Within r2SCAN, interstitial carbon near the 4H-SiC(1-100)/SiO₂ interface (5.7 Å into the amorphous SiO2 from interface 1, bonded to 1 O + 1 Si at charge +2, bonded to 1 O + 2 Si at charge -2) (remark: one site in one model; one charge is only metastable; a lower electronic state wasn't relaxed; includes a wider rearrangement of the stack; the defect moves or rebonds away from this site; the same calculation in HSE06 missed its lab check) is found to have a transition level above valence band of 4H-SiC (-1/-2) of 3.69 eV.
Within r²SCAN-D4//ωB97X-D3(BJ), the gas-phase dissociative ionization e⁻ + TiCpBr → TiBr⁺ + Cp + 2 e⁻ (remark: not checked against measurements; an electronic state is unsure) is found to have a thermochemical threshold energy at 0 K of 11.49 eV.
Within PBE0-D3(BJ) on r²SCAN+rVV10 geometries, the reaction Zr-O + NH3 → Zr-NH2 + H-O of one molecule with one Zr-O bond in amorphous ZrO2 (at one 2.18 Å bond picked for a low product, with the attacked Zr bonded to 6 O, and the leaving O to 4 Zr at angles of 100°, 103° and 106° to the bond) (remark: a learned potential made the glass) is found to have a calculated gap of the cell at Γ (before the molecule comes) of 6.01 eV and a calculated gap of the cell at Γ (with the molecule beside it, before it reacts) of 5.90 eV.
Within rev-vdW-DF2, subsurface interstitial O under the Si-terminated NbSi2(10-12) surface (the most weakly bound atom of an adsorbed layer of 4.9 O atoms/nm² (5 per cell), with the others left on the surface, most stable site up to 2.15 Å deep) is found to have a largest displacement of a host atom (in the cell, from all its O atoms together) of 0.92 Å and a strain energy of the host lattice (in the cell, from all its O atoms together) of 2.43 eV.
W-substitutional Re in freestanding ML 2H-WSe₂ was studied in dielectric-dependent range-separated hybrid r²SCAN, where its most stable charge with Fermi level in mid gap equals 1 e, its highest stable charge equals 1 e and its lowest stable charge equals -1 e.
Within a mean-field microkinetic model on r²SCAN+rVV10//rev-vdW-DF2 (worse than guessing on published processes), Ru thermal ALD on Ru(10-15) with Ru(Me-amd)2(CO)₂ as the precursor and SiH₄ as the co-reactant (doses: 10 Pa for 2 s then 100 Pa for 10 s, with 5 s purges, Me-amd: N,N'-dimethylacetamidinate) (remark: this model missed its lab check; every site acts as a step edge in the model; the precursor already loosens a ligand as it lands; the model has no sink for the precursor's carbon, so any that stays limits growth; saturation is unsure, as dense layers rebuild the surface; no growth of Ru, with solid Ru2Si3 favoured; that may be false, as this functional puts deposition too far uphill) is found to have a net Ru growth per cycle (300 °C) of 0.00 atoms/nm².
RuLuB₄ [Pbam] (r2SCAN structure, axes c < a < b) was studied in HSE06, where its mean Fermi velocity equals 5.75 ×10⁵ m/s.
Within PBE0-D3(BJ)//ωB97X-D3(BJ), gaseous RuMeCl3⁻ (doublet, anion of: trichloro(methyl)ruthenium) (remark: a ground state's spin is unsure) is found to have an electronic energy of the quartet relative to the doublet of -0.03 eV.
Within transition-state theory on HSE06-D3(BJ)//r²SCAN+rVV10, the reaction Br* + H* → HBr(g) (recombinative desorption) at two neighbouring top atoms (Ge-Br and Ge-H) on otherwise hydrogen-terminated Si(111) surface (1.15 nm² cell) (remark: r2SCAN+rVV10 missed its lab check on barriers; the products lie above the transition state) is found to have a log10 of the rate constant of crossing the barrier in s⁻¹ (400 °C) of -4.6, a log10 of the rate constant of crossing the barrier in s⁻¹ (600 °C) of -0.4, a log10 of the rate constant of crossing the barrier in s⁻¹ (800 °C) of 2.2 and a log10 of the rate constant of crossing the barrier in s⁻¹ (1000 °C) of 4.0.
Within r²SCAN ΔSCF on HSE06 geometries, a Zn atom (bonded to 4 O at 1.90 to 2.08 Å; 3.9 Å into the amorphous InGa3Zn2O8 from the interface) in a stack of amorphous Al2O3 on amorphous InGa3Zn2O8 (remark: atoms' shifts narrowly missed their lab check; one small model of the interface) is found to have a core-level Zn 2p binding-energy shift (relative to the mean line inside the amorphous InGa3Zn2O8) of 0.44 eV.
the CsCl-type NiAl(110) / 3.4 F atoms per nm² / CsCl-type NiAl(110) junction (listed from the bottom up, close-packed rows parallel) was studied in RPBE (remark: the same calculation in r2SCAN missed its lab check; an idealized interface; the parted faces rebuild), where its work of separation (at the weakest cut) equals 2.27 J/m².
Randomly distributed Ge_Si substitutional defects in cobalt disilicide [Fm-3m] (2.9 per 100 lattice sites, or 4% of the Si sites, atoms at rest, averaged over directions) was studied in r²SCAN + Kubo-Greenwood on PBEsol geometries (remark: not checked against measurements; the extrapolation to zero broadening is over 20% unsure; unreliable and perhaps mostly an artifact, as the method gives even the perfect crystal a sizable resistivity), where its residual resistivity equals 0.98 μΩ cm and its residual resistivity per defect concentration equals 0.34 μΩ cm per % of sites.
Within PBE0-D3(BJ)//ωB97X-D3(BJ), the gas-phase ligand exchange Ru(C2H5)Cp(CO)2 + SiH3N(CH3)2 → Ru(N(CH3)2)Cp(CO)2 + SiH3CH2CH3 (remark: not checked against measurements; part of the path wasn't followed, so the barrier may be higher) is found to have a transition-state enthalpy at 298 K (relative to the separated reactants, singlet path) of 233.8 kJ/mol.
An O atom (bonded to 3 In and 1 Ga; to 2 In and 1 Ga without the defect; 3.31 Å from the defect) at an O vacancy holding one H (charge +1; as H on metal; the missing O was bonded to 1 In and 2 Ga; nearest metals Ga at 1.5 Å, Ga at 2.0 Å, In at 2.5 Å, In at 3.2 Å and Ga at 3.6 Å) in amorphous phase of InGaZnO₄ (3 K/ps quench) was studied in r2SCAN (remark: such values missed their lab check; a learned potential made the glass; includes a lasting rearrangement of the glass), where its quadrupole coupling C_Q of ¹⁷O equals -3.92 MHz and its field-gradient asymmetry η equals 0.59.
a 4-atom Rh cluster on bare θ-TaN(0001), ending in Ta (lowest flat-lying form) was studied in PBEsol, where its shortest Rh-Rh distance within the cluster equals 2.87 Å, its shortest distance to a surface Ta atom equals 2.46 Å, its net Bader charge on the cluster equals -3.07 e, its net Hirshfeld spin moment on the cluster equals 0.0 μB and its adhesion energy against the free cluster frozen in this shape (positive if bound) equals 24.56 eV.
Within r²SCAN+rVV10, zincblende AlN with 25% In cation substitution (stress-free, one quasi-random Al36In12N48 cell) (remark: not checked against measurements) is found to have an energy relative to the wurtzite phase of -18.6 meV per formula unit.
Pd₉Zr₅P₇ [Amm2] (r2SCAN structure, axes a < c < b) was studied in PBEsol + Boltzmann transport with a constant mean free path (remark: not checked against measurements), where its transverse orbital magnetoresistance Δρ/ρ (averaged over three axes, with field times mean free path at 100 T nm) equals 3.3 %, its transverse orbital magnetoresistance Δρ/ρ (averaged over three axes, with field times mean free path at 1000 T nm) equals 73 %, its longitudinal orbital magnetoresistance Δρ/ρ (averaged over three axes, with field times mean free path at 100 T nm) equals 1.6 % and its longitudinal orbital magnetoresistance Δρ/ρ (averaged over three axes, with field times mean free path at 1000 T nm) equals 27 %.
Within B2GP-PLYP-D3(BJ)//ωB97X-D3(BJ), gaseous InCl(OH2) (name: aquachloroindium) (remark: not checked against measurements) is found to have a vertical ionization energy of 9.18 eV, an adiabatic ionization energy of 8.62 eV, a vertical electron affinity of 0.06 eV, an adiabatic electron affinity (the anion is in loosely held pieces) of 0.46 eV and an anion vertical detachment energy (the anion is in loosely held pieces) of 0.89 eV.
Within scalar-relativistic PBE0, an isolated pair of neutral Na and Ag atoms (lowest electronic state found, head-on collision, by centre-of-mass energy) (remark: not checked against measurements) is found to have a distance of closest approach (at 1000 eV) of 0.502 Å and a distance of closest approach (at 3000 eV) of 0.3322 Å.
substitutional Sn at a site 3.9 Å below the Pd(100) surface was studied in RPBE on rescaled rev-vdW-DF2 geometries (remark: the same calculation in rev-vdW-DF2 missed its lab check on pure metals), where its substitution energy (Sn taken from solid α-Sn, Pd returned to solid Pd) equals -2.14 eV.
the oxidation of the Si–Ge bond in SiGe (modeled by the cluster SiH₂(GeH₃)-GeH₃) by H₂O₂ combined with HF in aqueous solution (3 further explicit waters, etchant at 1 mol/L, its parts already together, one-step oxidation) was studied in ωB97M-V/SMD//B3LYP-D4 (remark: this method missed its lab check; ωB97M-V's barriers for Ge and SiGe are far above those from measured etch rates), where its Gibbs energy barrier at 25 °C (largest rise from the reactants or any minimum reached first) equals 133.3 kJ/mol and its log10 of the Eyring rate per bond in s⁻¹ (25 °C, 1 mol/L of preassociated etchant) equals -10.6.
Within PBE0-D3(BJ), the gas-phase reaction CH2I2 → CHI2 + H is found to have a C-H distance to the leaving ligand in the reactant of 1.083 Å, a total Wiberg-Mayer bond order to the leaving ligand of 0.93, a relaxed force constant of the bond that breaks of 557 N/m, a Bader charge on the leaving ligand in the reactant of 0.09 e and an electronic dissociation energy to unrelaxed fragments of 438 kJ/mol.
Within r²SCAN+rVV10, HCOOH on clean Co(0001) (coverage 1.19 per nm², intact) (remark: this method missed its lab check) is found to have an adsorption energy (negative if bound) of -0.79 eV.
Within ωB97X-D3(BJ), gaseous PCl2⁺ (singlet, cation of: phosphorus dichloride) is found to have a P-Cl distance (center to ligand) of 1.933 Å and a Cl-P-Cl angle of 105 degrees.
Al(CH₃)₂I(ads) → Al(CH₃)₂(ads) + I(ads) on Al-terminated Al₃Ti(110) was studied in harmonic transition-state theory on optB88-vdW//rev-vdW-DF2 (remark: the same calculation in rev-vdW-DF2 missed its lab check on barriers; an adsorbate has partly split; no saddle, as the path falls straight to the products; further bonds break past the saddle), where its log10 of the forward rate constant in s⁻¹ (200 °C) equals 12.2, its log10 of the forward rate constant in s⁻¹ (300 °C) equals 12.1 and its log10 of the forward rate constant in s⁻¹ (400 °C) equals 12.1.
Within HSE06, the C–Si complex (C_{O}–Si_{Hf}) in monoclinic hafnium dioxide [P2₁/c] (charge +3, spin 1/2, on the O site with 3 Hf at a mean 2.08 Å, about C1 symmetry, nucleus: O with 1 Si at 1.75 Å and 3 Hf at 2.20 to 2.42 Å, 2.62 Å from the atom with the most spin) is found to have an isotropic ¹⁷O hyperfine coupling a of -7.66 MHz, an axial ¹⁷O hyperfine coupling b (A∥ = a + 2b) of -2.87 MHz, a quadrupole coupling eQVzz/h of ¹⁷O of -2.64 MHz, a field-gradient asymmetry η of 0.12, a net spin on the atom (in its Voronoi cell) of 0.017 electrons and a net s spin on the atom (in its PAW sphere) of 0.001 electrons.
A substitutional Cu impurity at the In site (Cu_{In}) in cubic indium monophosphide [F-43m] (charge -2, no free-carrier scattering, 1e20 defects/cm³) was studied in HSE06 (partly with r²SCAN force constants) + T-matrix and Boltzmann transport (remark: the same calculation in r2SCAN missed its lab check on dopants that give free carriers; the defect's scattering is probably a little low; the change in the bonds probably reaches beyond the atoms calculated), where its mean phonon-defect scattering rate (0.5 THz) equals 0.019 ns⁻¹, its mean phonon-defect scattering rate (1 THz) equals 0.41 ns⁻¹, its mean phonon-defect scattering rate (1.5 THz) equals 3.1 ns⁻¹, its mean phonon-defect scattering rate (2 THz) equals 21 ns⁻¹ and its mean phonon-defect scattering rate (3 THz) equals 16 ns⁻¹.
The F interstitial (Fᵢ) in trigonal tellurium [P3₁21] was studied in HSE06 (remark: an unsure finite-size correction; a lower state may be missing; spin-orbit coupling matters here, and is left out; this method missed its lab check), where its transition level above valence band (+1/-1) equals 0.37 eV and its transition level below conduction band (+1/-1) equals 0.35 eV.
Within HSE06, a substitutional Ti impurity at the Sn site (Ti_{Sn}) in rutile tin(IV) oxide (charge +1, spin 1/2, about C2v symmetry, nucleus: O with 2 Sn at 2.20 Å and 1 Ti at 2.21 Å, with the most spin) is found to have a principal ¹⁷O hyperfine value (smallest in size) of 77.5 MHz, a principal ¹⁷O hyperfine value (middle in size) of 78.6 MHz, a principal ¹⁷O hyperfine value (largest in size) of -312 MHz and a core-polarization part of the isotropic ¹⁷O hyperfine coupling of 113 MHz.
a stack of pseudomorphic Si on Si0.75Ge0.25(001) (interface 2) was studied in HISS (remark: the same calculation in HSE06 missed its lab check), where its valence band offset (VBM of Si0.75Ge0.25 less that of Si) equals 0.18 eV.
the gas-phase dissociative electron attachment e⁻ + InEtCl2 → InEtCl + Cl⁻ was studied in ωB97M-V//ωB97X-D3(BJ) (remark: not checked against measurements), where its thermochemical threshold energy at 0 K equals 0.35 eV.
Within r²SCAN+rVV10, NH on hydroxylated α-Al₂O₃(0001) with 15.3 bridging OH per nm² (coverage 0.73 per nm², intact) (remark: not checked against measurements; at best metastable, as a reacted form is lower in r2SCAN+rVV10) is found to have an adsorption energy (negative if bound) of -0.49 eV.